We ran ωB97M-V//ωB97X-D3(BJ) on gaseous SiHFI (name: fluoroiodosilyl radical) and found that its Si 3p character of the excess-electron orbital in the relaxed anion is 41 %, its Si 3s character of the excess-electron orbital in the relaxed anion is 23 %, its I 5p character of the excess-electron orbital in the relaxed anion is 20 %, its H 1s character of the excess-electron orbital in the relaxed anion is 8 %, its F 2p character of the excess-electron orbital in the relaxed anion is 5 % and its √⟨r²⟩ of the excess-electron orbital at the anion's equilibrium structure is 2.0 angstrom.
When tetragonal (P42/nmc) HfO2 with Ba on 3.12% of the cation sites and compensating vacancies on 1.56% of the O sites (clamped to the polar phase's (001) plane at 0% biaxial strain, in its own lowest orientation, one quasi-random Hf31BaO63 cell) is calculated with r²SCAN (remark: the same calculation in r2SCAN+rVV10 missed its lab check; the tetragonal cell is distorted, and is tetragonal only on average), the average low-frequency dielectric constant at constant strain is 31.5, the out-of-plane static permittivity at fixed strain, fourfold axis in plane is 34.6, the ε_min^S (static, smallest principal value) is 24.6, the intermediate principal value of the clamped static dielectric tensor is 32.4 and the ε_max^S (static, largest principal value) is 37.4.
We ran r²SCAN on ε1-copper germanide in #59 (in the setting with a < b) (remark: not checked against measurements) and found that its ballistic conductance per unit area across the (001) plane is 0.707 ×10¹⁵ S/m², its ballistic conductance per unit area across the (100) plane is 0.812 ×10¹⁵ S/m², its ballistic conductance per unit area across the (010) plane is 0.811 ×10¹⁵ S/m², its ballistic conductance per unit area across the (110) plane is 0.839 ×10¹⁵ S/m², its ballistic conductance per unit area across the (101) plane is 0.798 ×10¹⁵ S/m² and its ballistic conductance per unit area across the (011) plane is 0.749 ×10¹⁵ S/m².
When an O atom (neighbours In at 2.12 Å (which has 4 O), In at 2.14 Å (5 O), In at 2.29 Å (6 O), In at 2.36 Å (6 O); 2.42 Å from the defect) at an O vacancy holding two H (charge 0; as two H on metals; the missing O was bonded to 3 In; nearest metals In at 2.0 Å, In at 2.1 Å, In at 2.3 Å, In at 2.8 Å and In at 3.3 Å) in amorphous In-Zn mixed oxide with a molar In-to-Zn ratio of 5:1 is calculated with r²SCAN (remark: not checked against measurements; a learned potential made the glass; with the core hole its sign may differ), the ΔEB(O 1s, initial state) with respect to the pristine-film O average is 0.44 eV and the initial-state O 1s core-level binding energy shift relative to the same atom in the defect-free structure is -0.18 eV.
When ZnEt2 adsorbed on a free monolayer of h-BN (undissociated, 0.74 molecules/nm²) is calculated with HSE06-D3//r2SCAN+rVV10 (remark: not checked against measurements), the adsorption energy, defined as E(adsorbate/surface) − E(surface) − E(free adsorbate) is -0.52 eV.
We ran transition-state theory on optB88-vdW//r2SCAN+rVV10 on the reaction HfCp2Me2 → Hf(C5H5)Me2* + C5H5* (HfCp2Me2 = bis(cyclopentadienyl)dimethylhafnium) on clean (100)-oriented TiN surface (1.16 nm² periodic slab, gas held at 10 Pa) (remark: r2SCAN+rVV10 missed its lab check on sticking probabilities) and found that its Arrhenius activation energy at 250 °C, relative to the adsorbed state is 1.24 eV, its log10 k_fwd (k_fwd in s⁻¹, adsorbed reactant) at 250 °C is 0.3, its log10 of the reverse rate constant in s⁻¹ at 250 °C is -0.2 and its log10 of the forward rate per site in s⁻¹ at 250 °C, ignoring the reverse reaction is -5.2.
We ran r2SCAN+rVV10 on the etch reaction NiCl2(s) + 2 H2(g) → NiH2(g) + 2 HCl(g) of NiCl₂(s) in R-3m (remark: another spin state is close in energy) and found that its overall energy of reaction per atom etched is 5.70 eV.
We ran ωB97M-V//ωB97X-D3(BJ) on the electron-induced dipolar dissociation of gaseous GaH₂F into H⁻ and GaHF⁺ (remark: not checked against measurements) and found that its thermochemical onset at 0 K is 10.46 eV.